First-principles data

HISS predicts that neutral gallium on the palladium site in rhombohedral Ca2Pd3Ga (R-3m) (cell size N_atoms = 24) has a density of states within about 0.4 eV of the Fermi level of 0.305 states/eV per atom.
BLYP predicts that tetragonal WPd6Zn (P4/mmm) has a density of states within about 0.4 eV of the Fermi level of 0.486 states/eV per atom.
PBEsol predicts that tetragonal MgY4Te5 (I4/m) has a density of states within about 0.4 eV of the Fermi level of 0.570 states/eV per atom.
HSE03 gives a neutral iridium vacancy in tetragonal HfZrIr4Zn2 (P4/mmm) (cell size N_atoms = 32) a density of states within about 0.4 eV of the Fermi level of 0.210 states/eV per atom.
LDA gives a palladium substitutional on copper (next to 8 Al, 5 Cu and 1 Ir) in orthorhombic IrCo4Cu3Al8 (Pmm2) (1/6 substitution) a density of states within about 0.4 eV of the Fermi level of 0.408 states/eV per atom, a net spin moment of the cell of 0.014 μB and a largest spin moment on one atom of 0.004 μB.
LDA predicts that In substituting for Zr in ZrTe (P-6m2) (1 in 18) has a density of states within about 0.4 eV of the Fermi level of 0.404 states/eV per atom.
HSE06 gives a scandium substitutional on barium in cubic perovskite BaMoO3 (25% Sc-doped) (remark: doubtful: the cell's symmetry or starting geometry may have kept it from a lower structure) a density of states within about 0.4 eV of the Fermi level of 0.453 states/eV per atom.
AM05 gives a tantalum substitutional on titanium in monoclinic HfZrTiNi4As4 (Pm) (1/4 substitution) a density of states within about 0.4 eV of the Fermi level of 0.429 states/eV per atom.
r2SCAN+rVV10 gives a hafnium substitutional on niobium (site 1 of 4) in monoclinic Ta2Nb7 (C2/m) (1/28 substitution) a density of states within about 0.4 eV of the Fermi level of 1.319 states/eV per atom.
HISS gives monoclinic Sr4GaBi (C2/c) a density of states within about 0.4 eV of the Fermi level of 0.519 states/eV per atom.
HSEsol gives an antimony substitutional on tellurium (site 5 of 5) in trigonal Zr4SnSe5Te5 (P3m1) (1/15 substitution) a density of states within about 0.4 eV of the Fermi level of 0.172 states/eV per atom.
PBEsol predicts that Y3Ru3Ga8 (C2/m) has a density of states within about 0.4 eV of the Fermi level of 0.532 states/eV per atom.